First-principles data

gaseous AlH(OMe), name: hydrido(methoxo)aluminium | binary-encounter-Bethe (BEB) theory on Hartree-Fock orbitals with an ωB97M-V threshold (remark: not checked against measurements) | total electron-impact ionization cross section at 50 eV 7.59 Å² | total electron-impact ionization cross section at 70 eV 7.89 Å² | total electron-impact ionization cross section at 100 eV 7.58 Å² | total electron-impact ionization cross section at 200 eV 5.93 Å² | total electron-impact ionization cross section at 500 eV 3.45 Å² | total electron-impact ionization cross section at 1000 eV 2.08 Å²
gaseous AsH(NMe2), name: (dimethylamido)hydridoarsenic | binary-encounter-Bethe (BEB) theory on Hartree-Fock orbitals with an ωB97M-V threshold (remark: not checked against measurements) | total electron-impact ionization cross section at 50 eV 11.6 Å² | total electron-impact ionization cross section at 70 eV 12.1 Å² | total electron-impact ionization cross section at 100 eV 11.6 Å² | total electron-impact ionization cross section at 200 eV 8.95 Å² | total electron-impact ionization cross section at 500 eV 5.15 Å² | total electron-impact ionization cross section at 1000 eV 3.09 Å²